According to r2SCAN+rVV10, a rearranged form of hydroxylated tetragonal SrTiO3(001), SrO-ended, with OH that bridge two Sr and lattice OH, after replacing 0.8 OH per nm² by Br (1.21 nm² cell) (remark: from a provisional projection) has a ⟨ICOHP⟩ of Br–Sr bonds, added Br bound to 2 Sr of -0.91 eV and an ICOBI_avg (Br–Sr) for added Br with 2 Br–Sr bonds of 0.15.